Calculated properties

Ni1 V5 [Cmmm] by v2-sregTM => density of states within about 0.2 eV of the Fermi level 1.140 states/eV per atom
Mg2Zn2Se3Te [C2] by r²SCAN => static permittivity 8
MoSiSb [P4/nmm] by SCAN (remark: doubtful: it includes the strain energy of another functional's geometry) => energy of formation -0.1 eV per atom
Co1 Pt2 W1 [Cmmm] by HSE06 => volume 15 Å³ per atom
Cl6 Cr1 Cs1 Na1 [P312], in the unit cell of CsNaMoCl6 by HSE06 => largest spin moment on one atom 2.782 μB
B1 Ga1 P2 [R3m], biaxial ε∥ = +2%, (0001) plane by r²SCAN => strain normal to the (0001) plane -0.635 %
LiPbF3 [R3m] by MS1 => volume 13 Å³ per atom
Ag1 Mg1 Pd2 [C2/m] by HSE06 => calculated band gap 0.0 eV